Calculated properties

cubic SnY$_{3}$C (No. 221)
functional: DFT (r2SCAN)
bulk modulus: 87 GPa

MgTi2Te4 (C2/m)
functional: DFT (r2SCAN)
bulk modulus: 46 GPa

tetragonal InZr$_{2}$Sc (No. 139)
functional: DFT (PBEsol)
bulk modulus: 91 GPa

monoclinic AlHgLa (No. 12)
functional: DFT (r2SCAN)
bulk modulus: 64 GPa

orthorhombic Bi$_{2}$CaO$_{5}$ (No. 61)
functional: r2SCAN+rVV10
bulk modulus: 84 GPa

monoclinic magnesium tetraphosphide (MgP$_{4}$) (No. 14)
functional: DFT (r2SCAN)
bulk modulus: 64 GPa

tetragonal GaHg$_{2}$AgS$_{4}$ (No. 121)
functional: DFT (r2SCAN)
bulk modulus: 63 GPa

Cu2CdSiSe4 (I-42m)
functional: DFT (r2SCAN)
bulk modulus: 67 GPa

orthorhombic In$_{4}$PtLa (No. 63)
functional: DFT (r2SCAN)
bulk modulus: 77 GPa

SrMo2O4(PO4)2 (P21/c)
functional: DFT (r2SCAN)
bulk modulus: 66 GPa

CsK2Ag3As2 (R-3m)
functional: r2SCAN+rVV10
bulk modulus: 28 GPa

HoFe4Ge2 (P42/mnm)
functional: DFT (r2SCAN)
bulk modulus: 127 GPa